Calculated properties

Crystal & Symmetry & Case & Method & Remark & Result \\
\hline
Ba1 Ge1 O4 Sr1 & P21/m, no. 11 & neutral O vacancy defect (Vac_O) (site 3 of 3), 28-atom host supercell, chemical potentials taken from the elemental phases & GGA-PBEsol & - & formation energy 4.0 eV \\
Hf2 S8 V1 Zr1 & P2/m, no. 10 & P-for-S substitution (P_S) (next to 2 Hf and 1 V), 1/16 substitution & PBEsol+DMFT & - & largest lasting moment of a d shell in the paramagnet 1.085 μB; largest instantaneous moment of a d shell 1.936 μB \\
orthorhombic YbF3 & - & Br-for-F substitution (Br_F) (2-fold site), 1/24 substitution & HSE06 & doubtful: the result may owe much to the strain of another method's geometry; 4f levels left out & calculated widest gap near the Fermi level 6.242 eV; calculated gap between filled and empty levels 6.242 eV \\
Co4 Ir3(11-20) & R-3m, no. 166 & 6.6 Å thick & r²SCAN & - & work function 4.6 eV \\
Zn2SnSeS3 & Cm & - & r²SCAN & - & hole mass (harmonic mean over directions) 0.447 m_e; median energy of the optical transitions 5.951 eV; energy of mixing from Zn2SnSe4 and Zn2SnS4 in the P-42m structure 3.430 meV/atom \\
Be2 Cd1 Pb1 Se6 Sn2 & Pm, no. 6 & - & HSE06 & doubtful: it includes the strain energy of another functional's geometry & energy of mixing from PbSnBeSe3 and CdSnBeSe3 in the P21/m structure 2.822 meV/atom \\
HfNb11 & C2/m & neutral Nb vacancy (site 5 of 5), 36-atom cell & r²SCAN & - & mean outward shift of the defect site's first shell of neighbours -0.036 Å; largest shift of a host atom 0.398 Å \\
Y2Se3 & R-3c & (0001) surface, 9.6 Å film & r²SCAN & - & electron affinity 4.5 eV \\
Au4 Ga1 Sb2 Sn1 & I4/mmm, no. 139 & - & HSE06 & doubtful & density of states within about 0.2 eV of the Fermi level 0.426 states/eV per atom \\
Co1 Cu1 Sn2 & P-6m2, no. 187 & - & HSE06 & - & density of states within about 0.4 eV of the Fermi level 0.442 states/eV per atom \\
MgZrSb & - & (100) film, about 11 Å thick (on the ordered crystal's own axes) & GGA-PBEsol & - & work function 3.9 eV \\
Fe1 Sc4 Te1(010) & C2/c, no. 15 & 12.1 Å thick & r²SCAN & - & mean distance to the nearest neighbour 2.649 Å; distance between the film's outermost nuclei 10.08 Å; shortest distance between two atoms 2.549 Å \\
Br2 I1 Sc1 & C2/m, no. 12 & 2D sheet, 1-layer-thick film & HISS & - & calculated band gap 4.4 eV \\
InGaAl2P4 & Amm2 & Ti substituting for In, 1 in 4 & r²SCAN & - & net spin moment of the cell 1 μB; largest spin moment on one atom 0.791 μB \\
CaC4O4 & I41/amd & (110) surface, 4.9 Å film & PBEsol+D3(BJ) & - & electron affinity 2.9 eV \\
La3RuSn & P21/m & (010) surface, 3.6 Å film & GGA-PBEsol & - & work function 2.4 eV \\